DFT results

monoclinic InMn8Nb3 (Cm) / DFT-r2SCAN / partial DOS of Nb 4d states at EF per eV and Nb atom 1.07 / partial DOS of Mn 3d states at EF per eV and Mn atom 0.62 / partial DOS of In 5s states at EF per eV and In atom 0.025 / partial DOS of In 5p states at EF per eV and In atom 0.20